DFT results

With DFT (r2SCAN), we obtain for CsAg₂RhF₆ [R3̄, no. 148] (+1.6% uniaxial strain along [11-20], other dimensions held) a calculated smallest direct gap of 2.337 eV.
Calculations on In4Al2As3P3 [P3m1] with HLE17 yield a mean electron effective mass of 0.09 electron masses.
Calculations on ordered Ge₀.₅Si₀.₅O₂ [I4̄, no. 82] with DFT (r2SCAN) yield a lowest optical phonon at the zone centre (negative if imaginary) of 153.2 cm⁻¹, a mean lattice thermal conductivity at 300 K of 14.94 W/(m K), a lattice thermal conductivity across the c axis at 300 K of 16.74 W/(m K), a lattice thermal conductivity along the c axis at 300 K of 11.35 W/(m K) and a mean lattice thermal conductivity at 300 K with a single isotope of each element of 15.10 W/(m K).
With DFT (PBEsol), we obtain for BaSr₂Tl₃S₃Cl₃ [Cm, no. 8] (+2% biaxial strain in the (001) plane) an energy relative to the unstrained cell of 3.617 meV/atom and a mean in-plane stress, positive in tension of 0.928 GPa.
Calculations on Mg₆Al₂N [Fm3̄m, no. 225] with WC yield a formation energy of -0.23 eV per atom.
With MACE-MPA-0 (machine-learned potential), we obtain for Mg₄ZnSSe₄ [R3m, no. 160] a volume of 25.7 Å³ per atom.
Calculations on Y₂CuAl [P4/mmm, no. 123] with DFT (r2SCAN) yield a volume of 22.2 Å³ per atom.
Calculations on Sc₄La₃BiO₁₂ [P1, no. 1] with hybrid DFT (HSE06) yield a calculated band gap of 4.55 eV.
With r²SCAN+D4, we obtain for Ag₃PO₄ [P3̄m1, no. 164] (-0.5% uniaxial strain along [11-20]) a calculated band gap of 0.44 eV.
With DFT (PBEsol), we obtain for Si₃GeSn₂ [P3m1, no. 156] (remark: without LO-TO splitting) a highest zone-center phonon frequency of 452 cm⁻¹.
With hybrid DFT (HSE06), we obtain for AgInGa₄Te₃SSe₄ [Cm, no. 8] a calculated band gap of 1.38 eV.
Calculations on zinc-blende CaO with RPA@r²SCAN yield an energy relative to the rocksalt structure of 284.2 meV/atom.
With optB88-vdW, we obtain for Ge₂Si₂C [R3m, no. 160] (+1.2% biaxial strain in the (0001) plane) a density of states within about 0.2 eV of the Fermi level of 0.114 states/eV per atom.
Calculations on CsRbTe2 [Pmc21] with DFT (r2SCAN) yield a lowest optical phonon at the zone centre (negative if imaginary) of 25.99 cm⁻¹.
Calculations on SrCaY₄Ag₄Au₂ [Imm2, no. 44] with MACE-MPA-0 (machine-learned potential) yield a volume of 25.1 Å³ per atom.
With EAM (force field), we obtain for CoPt₂Cu [P4/mmm, no. 123] an elastic constant C44 of 89.61 GPa, a Poisson's ratio (Hill average) of 0.372, a longitudinal speed of sound in a polycrystal of 4.210 km/s, a transverse speed of sound in a polycrystal of 1.898 km/s and an elastic Debye temperature of 272.1 K.